Calculated properties

Si: silicon with 2 O and 1 H added, in charge state −1, structure 735f29 by DFT-r2SCAN -> E_rel (start = 0) -0.59 eV
HfO2: monoclinic HfO2 with 1 F and 2 H added, in charge state +1, structure bdf682 by PBEsol -> E_rel (start = 0) -0.04 eV